Re2PbO6 in R-3m; MACE-MPA-0 (machine-learned potential); ΔEf: -1.64 eV atom⁻¹
ScAlN2 in P3m1, (11-20) surface, 8.3 Å film; PBE; surface energy: 1.39 J/m2
PbSnSSe in R3m, (11-20) surface, 8.5 Å film; PBE; surface energy: 0.17 J/m2
BeGeAs2 in R3m, Sb substituting for Ge, 1 in 7; PET-MAD-S 1.6 (machine-learned potential); substitutional energy: 1.06 eV